Computed values

1. fluorinated monoclinic HfO₂(1̄11) with a surface F density of 18.3 × 10¹⁴ cm⁻², surface O atom (bonded to 2 Hf; 3.5 Å below the adsorbate-free surface's top heavy atom) beside intact adsorbed AlMe2(OiPr), areal coverage of 0.76 per square nanometer: r2SCAN+rVV10 (remark: the surface is metastable, as it has a lower form; a bond of the surface opens) shortest O–Hf bond 1.90 Å, maximum O–Hf bond length 1.97 Å